Simulation summary

Compound  Symmetry  Theory  Remark  Bulk modulus [GPa]
GaY<sub>3</sub>N<sub>4</sub>  No. 215  PET-OMat-S (machine-learned potential)  -  110
PbGe  No. 216  GGA-PBE  -  36
In3P2As  Imm2  GGA-PBEsol  -  63
BiVC2  R3m  PET-OMat-S+D3(BJ) (machine-learned potential)  doubtful: the cell is unstable against strain in DFT  107